## Pb₂InI₅ (I4/mcm, no. 140)
r2SCAN+rVV10 results
average net Bader charge per Pb atom: 1.02 e
average net Bader charge per In atom: 0.70 e
average net Bader charge per I atom: -0.55 e

## Zn3Fe2O7 (Cmc21)
r2SCAN+U results
bulk/shear modulus ratio: 2.49
vl: 6.73 km/s
transverse acoustic velocity: 3.45 km/s
average elastic wave velocity vm: 3.86 km/s
T_Debye: 535 K
minimal lattice thermal conductivity (k_min): 1.6 W m-1 K-1

## C7H9BO3 (P21/c)
r2SCAN+rVV10 shifted to the HSE06 gap results
photon energy hν at the 1 per micron onset of direct absorption: 4.62 eV
theoretical optical absorption onset relative to Eg: 0.00 eV
photon energy hν at the 10 per micron onset of direct absorption: 4.65 eV
α_direct at λ = 589 nm: 0.00 per μm
theoretical maximum power conversion efficiency of a 0.5 μm thick solar cell from direct absorption: 0.0 %

## CdC₇H₂O₆·3H₂O (P1, no. 1)
DFT (r2SCAN) results
bandgap pressure coefficient αP: -65.2 meV/GPa
theoretical hydrostatic deformation potential of the gap (dE_g/dlnV): 1.31 eV
theoretical direct-gap volume deformation potential aV: 1.22 eV
bulk modulus: 20.0 GPa

## Fr₂OsBrClF₄ (Fmm2, no. 42)
DFT (r2SCAN) results
E above hull: 19 meV atom⁻¹
volumetric mass density: 6.01 g/cm³
SOC-corrected formation energy: -2.097 eV atom⁻¹

## AgUI₆ (P3̄1m, no. 162)
r2SCAN+rVV10 results
splitting between the top valence band and the next same-spin band: 0.00 eV

## Na₂CoGa₂O₆ (C2/m, no. 12)
r2SCAN+U results
average volume per atom: 10.8 Å³ per atom

## C3H7N3O5 (C2/c)
r2SCAN+rVV10 results
average net Bader charge per C atom: 2.04 e
average net Bader charge per H atom: 0.60 e
average net Bader charge per O atom: -1.25 e
average net Bader charge per N atom: -1.35 e

## Mg₃Au (P6₃/mmc, no. 194)
DFT (r2SCAN) results
optical dielectric constant (real part, 633 nm): -12
optical dielectric constant (imaginary part, 633 nm): 24

## Er2Ni2In (Cmmm)
DFT (r2SCAN) results
optical dielectric constant (real part, 633 nm): -6.2
optical dielectric constant (imaginary part, 633 nm): 16

## BaIn2(P2O7)2 (C2/c)
DFT (r2SCAN) results
average atomic basin volume of barium from Bader analysis: 24.9 Å3
average atomic basin volume of indium from Bader analysis: 11.3 Å3
average atomic basin volume of phosphorus from Bader analysis: 2.8 Å3
average atomic basin volume of oxygen from Bader analysis: 15.9 Å3

## ordered ScPtGa₁.₅Al₀.₅ (Cm, no. 8)
DFT (r2SCAN) results
electronic DOS at the Fermi energy: 0.35 per eV per atom

## Ra₃NpO₆ (C2/m, no. 12)
DFT (r2SCAN) results
effective electron mass in the b direction: 23 mₑ

## V₂CrPd (P4/mmm, no. 123)
DFT (r2SCAN) results
ħω_p: 3.86 eV
square root of the mean-square Fermi velocity: 2.93 ×10⁵ m/s
λ × ρ0: 12.1 ×10⁻¹⁶ Ω m²
plasma frequency along the direction where it is lowest: 3.03 eV
ωp,max: 4.22 eV
product of bulk resistivity and mean free path (ρ0λ) along the optimal axis: 10.9 ×10⁻¹⁶ Ω m²

## Pt7Al2Sn (I4/mmm)
DFT (r2SCAN) results
optical absorption per unit volume of a small spherical particle in water between 400 and 700 nm: 14 μm²/μm³
optical absorption per unit volume of a small spherical particle in water between 700 and 1350 nm: 3.4 μm²/μm³

## AgAuTa₂S₄ (P3̄m1, no. 164)
DFT (r2SCAN) results
average atomic basin volume of silver from Bader analysis: 22.3 Å3
average atomic basin volume of gold from Bader analysis: 23.1 Å3
average atomic basin volume of tantalum from Bader analysis: 13.2 Å3
average atomic basin volume of sulfur from Bader analysis: 19.5 Å3

## CaLaAgAu (F4̄3m, no. 216)
DFT (r2SCAN) results
spectral reflectance R(λ) at 450 nm: 40 %
spectral reflectance R(λ) at 550 nm: 52 %
spectral reflectance R(λ) at 633 nm: 54 %
spectral reflectance R(λ) at 650 nm: 52 %

## Sc₂Ru₃Sn₅ (I4̄3m, no. 217)
DFT (r2SCAN) results
Sc 3d orbital occupancy per atom: 1.8
Sc 3d-band center vs. EF (occupied states): -1.77 eV
Ru 4d orbital occupancy per atom: 7.6
Ru 4d-band center vs. EF (occupied states): -2.03 eV
Sn 5s orbital occupancy per atom: 1.4
Sn 5s-band center vs. EF (occupied states): -7.43 eV

## CdNp2F11 (Ibam)
r2SCAN+U results
F 2p orbital occupancy per atom: 5.5
F 2p-band center vs. EF (occupied states): -4.02 eV

## CeAuSb (P6₃/mmc, no. 194)
r2SCAN+rVV10 results
interband ε2 at 0.5 eV: 8.4
interband ε2 at 0.75 eV: 12
interband ε2 at 1 eV: 16
interband ε2 at 1.25 eV: 19
interband ε2 at 1.5 eV: 23
interband ε2 at 2 eV: 21

## CaAcInBr₆ (P3̄1c, no. 163)
r2SCAN+rVV10 results
average atomic basin volume of calcium from Bader analysis: 13.7 Å3
average atomic basin volume of indium from Bader analysis: 32.3 Å3
average atomic basin volume of actinium from Bader analysis: 25.8 Å3
average atomic basin volume of bromine from Bader analysis: 43.7 Å3

## La₃Mg₇Ir₄ (C2/m, no. 12)
DFT (r2SCAN) results
average net Bader charge per La atom: 1.35 e
average net Bader charge per Mg atom: 1.37 e
average net Bader charge per Ir atom: -3.41 e

## Y₈CoGa₂ (C2/m, no. 12)
DFT (r2SCAN) results
PDOS(EF) of yttrium 4d orbitals per eV per atom of Y: 0.76
PDOS(EF) of cobalt 3d orbitals per eV per atom of Co: 0.26
PDOS(EF) of gallium 4s orbitals per eV per atom of Ga: 0.013
PDOS(EF) of gallium 4p orbitals per eV per atom of Ga: 0.24

## ordered Cd₀.₅Zn₀.₅Te (R3m, no. 160)
r2SCAN+rVV10 results
average electron effective mass: 0.12 mₑ